Computed values

[DFT-r2SCAN] C40 NbGe2, (0001) slab, film thickness 11.3 Å: density of states within about 0.2 eV of the Fermi level = 0.683 states/eV per atom
[vdW-DF3-opt2] CoNi2Al4 [#12], (100) slab, film thickness 13.1 Å: density of states within about 0.2 eV of the Fermi level = 0.368 states/eV per atom
[SevenNet-l3i5 (machine-learned potential)] Mn10FeOs [#1]: shear modulus (Hill average) = 94.82 GPa, Young's modulus (Hill average) = 259.4 GPa, highest zone-centre vibration of the computed cell = 351.3 cm⁻¹, energy of mixing from Mn5Fe and Mn5Os in the Cm structure = -8.009 meV/atom, Poisson's ratio (Hill average) = 0.368, longitudinal speed of sound in a polycrystal = 6.816 km/s
[MS1] Fr2ZnSe2 [Ibam], neutral Se vacancy, 30-atom cell, from the pure elements (remark: doubtful: it includes the strain energy of another functional's geometry): formation energy = 3.42 eV
[DFT-PBEsol] TiRhSi, slab model of the (100) surface, ca. 12 Å thick, outermost titanium exchanged for hafnium: work function = 3.28 eV
[DFT-r2SCAN] In4HgSeTe2 [#10]: lattice constant a = 7.246 Å, lattice constant b = 4.354 Å, lattice constant c = 7.619 Å
[DFT-r2SCAN] Hf3Au2CuAl3 [#157]: density of states within about 0.4 eV of the Fermi level = 0.407 states/eV per atom
[DFT-r2SCAN] Zn5SSe2Te2 [#8], neutral vacant Zn site (next to 1 Se and 3 Te), 30-site supercell: mean outward shift of the defect site's first shell of neighbours = -0.190 Å, largest shift of a host atom = 0.216 Å